{"compound": "Cl/Si(100)-(2×1) (1 ML, one Cl per dimer atom)", "system": "surface Si atom (bonded to Cl and 3 Si, and to N of the adsorbate; 1.8 Å below the adsorbate-free surface's top heavy atom) beside intact adsorbed BuNH2, coverage = 0.85/nm2", "method": "r2SCAN+rVV10", "bond length d(Si-Cl) [Å]": 2.30, "min. Si-Si bond distance [Å]": 2.35, "longest Si–Si bond [Å]": 2.51, "Si–N(ads) bond length [Å]": 1.95}
{"compound": "a-SiO2 with OH coverage of 4.1 nm⁻²", "system": "Si atom (in Cl4Si2; bonded to 3 Cl and Si) of the adsorbed product of the step O-H* + O-Si(SiCl3)Cl2* → (O)2Si(SiCl3)Cl* + HCl (earlier: Si2Cl6 binds at O-H and loses Cl as HCl; SiCl3 = trichlorosilyl), coverage = 0.69/nm2", "method": "r2SCAN+rVV10", "remark": "one small patch, and a learned potential made the glass; the surface is metastable, as it has a lower form; the product may have lower forms", "bond length d(Si-Cl) [Å]": 2.04, "interatomic distance between bonded Si atoms [Å]": 2.34, "height relative to the topmost heavy atom of the surface before adsorption [Å]": 0.4}